Calculated properties

crystal  case  method  remark  result
short-circuited Pt(001)/BaTiO<sub>3</sub>(001)/Pt(001) capacitor with a tetragonal P4mm film  17 cation planes thick, ending in BaO, fcc Pt strained to fit the film, abrupt single-domain model, with La in place of all the outermost cations at its top interface, polarized away from the top interface, reached by spontaneous reversal from the opposite polarity, planes counted from the interface that the polarization points away from  r2SCAN+rVV10  not checked against measurements  mean cation Bader charge in cation plane 13 1.56 e; mean cation Bader charge in cation plane 14 2.28 e; mean cation Bader charge in cation plane 15 1.56 e; mean cation Bader charge in cation plane 16 2.27 e; mean cation Bader charge in cation plane 17 1.54 e
short-circuited bottom SrRuO<sub>3</sub>(001) (SrO-terminated) / tetragonal P4mm PbTiO<sub>3</sub>(001) / top Au(001) capacitor  17 cation planes ending in TiO<sub>2</sub>, cubic perovskite SrRuO<sub>3</sub> and fcc Au electrodes coherently matched to the film, abrupt single-domain model, P pointing from the top interface toward the bottom, plane 1 next to the top interface  r2SCAN+rVV10  not checked against measurements; the top electrode is strained by up to 5.7%  mean cation Bader charge in cation plane 13 2.32 e; mean cation Bader charge in cation plane 14 1.43 e; mean cation Bader charge in cation plane 15 2.31 e; mean cation Bader charge in cation plane 16 1.43 e; mean cation Bader charge in cation plane 17 2.28 e
short-circuited capacitor of tetragonal P4mm PbZr<sub>0.5</sub>Ti<sub>0.5</sub>O<sub>3</sub>(001) with Co-terminated CoAl(001) electrodes  16 cation planes thick, ending in (Zr,Ti)O2 below and PbO above, ordered alloy, CsCl-type CoAl strained to fit the film, abrupt single-domain model, polarized away from the top interface, planes counted from the interface that the polarization points away from  r2SCAN+rVV10  not checked against measurements  mean cation Bader charge in cation plane 13 1.40 e; mean cation Bader charge in cation plane 14 2.47 e; mean cation Bader charge in cation plane 15 1.40 e; mean cation Bader charge in cation plane 16 2.11 e
short-circuited Cr(001)/PbZr<sub>0.5</sub>Ti<sub>0.5</sub>O<sub>3</sub>(001)/Cr(001) capacitor with a tetragonal P4mm film  17 cation planes thick, ending in PbO, ordered alloy, bcc Cr strained to fit the film, abrupt single-domain model, planes counted from the interface that the polarization points away from  r2SCAN+rVV10  not checked against measurements  mean cation Bader charge in cation plane 13 1.40 e; mean cation Bader charge in cation plane 14 2.45 e; mean cation Bader charge in cation plane 15 1.39 e; mean cation Bader charge in cation plane 16 2.43 e; mean cation Bader charge in cation plane 17 0.53 e